Simulation summary

## aqueous-phase conversion of [Cr(H2O)6]³⁺ to [CrF(H2O)5]²⁺ by coordination of F⁻ and loss of H2O
PBE0-D3(BJ)/SMD//B3LYP-D4 with no outer waters results
remark: the same calculation in ωB97M-V/SMD missed its lab check; the method's mean absolute error on like measurements is 8.8 log units
common logarithm of the equilibrium binding constant at 25 °C: 24.6

## the aqueous equilibrium [Pt(NH3)(H2O)3]²⁺ + NH3 ⇌ [Pt(NH3)2(H2O)2]²⁺ + H2O
ωB97M-V/SMD//B3LYP-D4 with 12 explicit outer waters plus a DLPNO-CCSD(T) correction found without them results
remark: the same calculation in ωB97M-V/SMD missed its lab check; the method's mean absolute error on like measurements is 2.3 log units
common logarithm of the equilibrium binding constant at 25 °C: 13.3

## [Cu(H2O)6]²⁺ + C6H4O2²⁻ = [Cu(C6H4O2)(H2O)2] + 4 H2O (aqueous), ligand, in any protonation state: catecholate
PBE0-D3(BJ)/SMD//B3LYP-D4 with no outer waters results
remark: the same calculation in ωB97M-V/SMD missed its lab check; the method's mean absolute error on like measurements is 8.8 log units; a ligand is largely a radical, so the oxidation state is only formal
common logarithm of the equilibrium binding constant at 25 °C: 29.7

## aqueous equilibrium [AgCl2]⁻ + Cl⁻ ⇌ [AgCl3]²⁻
ωB97M-V/SMD//B3LYP-D4 with no outer waters results
remark: this method missed its lab check; the method's mean absolute error on like measurements is 8.1 log units
common logarithm of the equilibrium binding constant at 25 °C: 0.3
standard Gibbs free energy of reaction at 25 °C: -1.6 kJ mol⁻¹